DFT results

| Formula | System | Functional | Remark | Result |
|---|---|---|---|---|
| amorphous ternary oxide containing indium and zinc in a mole ratio of 5 to 1 | O atom (bonded to 3 In; 3.06 Å from the defect) at an O vacancy (charge +2; the missing O was bonded to 1 In and 2 Zn; nearest metals In at 2.4 Å, Zn at 2.4 Å, Zn at 2.7 Å, In at 3.6 Å and In at 3.7 Å) | r²SCAN | such values missed their lab check; a learned potential made the glass | NQCC C_Q for ¹⁷O 5.56 MHz; quadrupolar asymmetry parameter η_Q 0.50 |
| wurtzite CoO(0001) with 5.7 bridging OH per nm² (a model of cobalt's native oxide) | reaction MoF6 → MoF5* + F*, 1.40 nm² cell, gas at 10 Pa | transition-state theory on rev-vdW-DF2//r2SCAN+rVV10 | this method missed its lab check on sticking probabilities; a higher saddle may lie on the way; a lower path may exist; a structure isn't fully relaxed; other bonds change too; the saddle may be that of another motion; this method nearly closes the oxide's gap | log10 of the rate constant of the reverse reaction in s⁻¹ at 250 °C 9.5 |
| an O vacancy in a stack of monoclinic HfO2(001) between TaN(001) electrodes | 2.0 Å from the electrode's outer plane at interface 1, at a site bonded to 2 Hf + 1 Ta, 7.5×10¹³ per cm² | PBEsol | one site in one model; the defect moves or rebonds away from this site; not checked against measurements | formation energy with E_F at the electrode Fermi level, relative to O2 molecules 4.90 eV; scavenging energy for moving this site's O to an interstitial site inside the electrode (negative = favourable) 2.80 eV; O scavenging energy, site to pre-existing electrode N vacancy (negative if favorable) 2.17 eV; ΔE_seg of O from this site to the nearer interface (negative = favourable) -1.19 eV |
| bare Rh(111) slab | surface Rh atom (bonded to 9 Rh, and to Br of the adsorbate; level with the adsorbate-free surface's top heavy atom; one of 8 alike) beside reacted SiBr4 (split into BrSi (on Rh) and 3 × Br (on Rh)), adsorbate coverage of 1.01 per nm² | r2SCAN+rVV10 | other products may be lower | shortest Rh–Rh bond length 2.64 angstrom; longest Rh–Rh bond 2.70 angstrom; surface–adsorbate Rh–Br bond length 2.54 angstrom |